First-principles data

When scheelite-type LiBiF4 is calculated with r2SCAN meta-GGA, the theoretical least direct gap is 5.64 eV.
We ran HSE06 hybrid DFT on LiSnN (space group P63mc, hexagonal) and found that its theoretical least direct gap is 2.34 eV.
When scheelite-type PbThV2O8 (space group I-4, tetragonal) is calculated with HSE06 hybrid DFT, the theoretical least direct gap is 3.75 eV.
When Cs2PbGeCl6 (space group Pc, monoclinic) is calculated with HSE06 hybrid DFT, the theoretical least direct gap is 2.71 eV.